Computed values

compound; symmetry; functional; remark; ΔE_mix vs. Fm-3m NiSi2 and Fm-3m PdSi2 [meV/atom]
tetragonal NiPdSi4; No. 123; PET-OMAD-S (machine-learned potential); doubtful: the cell and its end members may not have kept one structure; 12.31